Simulation summary

With r2SCAN+rVV10 with HSE06 band edges, we obtain for the interface between W (110) and corundum-structured In2O3 (01−12) (remark: the interface didn't stay intact) a Schottky barrier to the conduction band of -0.71 eV.
Calculations on P63/mmc Cr2AlC(0001) on R-3m YOF(0001) with r2SCAN+rVV10 with HSE06 band edges (remark: this method failed a lab check: a barrier's change between two metals on one substrate) yield a Schottky barrier to the conduction band of 2.17 eV and a Schottky barrier to the valence band of 4.49 eV.
Calculations on CdSnAs2 (101) with an IrO2 (100) overlayer with r2SCAN+rVV10 with HSE06 band edges (remark: this method failed a lab check: a barrier's change between two metals on one substrate) yield a Schottky barrier to the conduction band of 0.12 eV and a Schottky barrier to the valence band of 0.08 eV.
Calculations on KPrS2 (0001) with a Ta2C (0001) overlayer with r2SCAN+rVV10 with HSE06 band edges (remark: this method failed a lab check: a barrier's change between two metals on one substrate; 4f levels left out) yield a Schottky barrier to the conduction band of 2.78 eV and a Schottky barrier to the valence band of 0.30 eV.
Calculations on Sr4As2O (001) with a HfN (100) overlayer with r2SCAN+rVV10 with HSE06 band edges (remark: this method failed a lab check: a barrier's change between two metals on one substrate) yield a Schottky barrier to the conduction band of -0.10 eV and a Schottky barrier to the valence band of 1.85 eV.
With r2SCAN, we obtain for In substituting for Si at the CoSi(001)/Si(001) interface (1.35×10¹⁴ per cm²) (remark: an idealized interface; this method failed its lab check) an electron Schottky barrier height of 0.69 eV and a Schottky barrier height for holes of 0.08 eV.
Calculations on Pb2OClF (010) with a CuAl2 (110) overlayer with r2SCAN+rVV10 with HSE06 band edges (remark: this method failed a lab check: a barrier's change between two metals on one substrate) yield a Schottky barrier to the conduction band of 0.54 eV and a Schottky barrier to the valence band of 2.80 eV.
With r2SCAN+rVV10 with HSE06 band edges, we obtain for Si (110) with a Co2FeAl (110) overlayer (remark: this method failed a lab check: a barrier's change between two metals on one substrate) a Schottky barrier to the conduction band of 0.49 eV and a Schottky barrier to the valence band of 0.62 eV.
With r2SCAN with HSE06 band edges, we obtain for a ScB2/ZnS (110) Schottky junction (remark: this method failed its lab check) a Schottky barrier to the conduction band of 1.39 eV and a Schottky barrier to the valence band of 1.96 eV.
With HSE06, we obtain for beryllium substituting for indium at the Au(001)/InP(001) interface (1.43×10¹⁴ per cm²) (remark: an idealized interface; the same calculation in r2SCAN failed its lab check on Si and Ge) an electron Schottky barrier height of 0.97 eV and a Schottky barrier height for holes of 0.38 eV.
Calculations on MoSe2 (0001) with a TiSi (110) overlayer with r2SCAN+rVV10 with HSE06 band edges (remark: this method failed a lab check: a barrier's change between two metals on one substrate) yield a Schottky barrier to the conduction band of 0.39 eV and a Schottky barrier to the valence band of 1.01 eV.
Calculations on a Zr3In/β-Ga2O3 (001) Schottky junction with r2SCAN with HSE06 band edges (remark: this method failed its lab check) yield a Schottky barrier to the conduction band of 0.17 eV and a Schottky barrier to the valence band of 4.02 eV.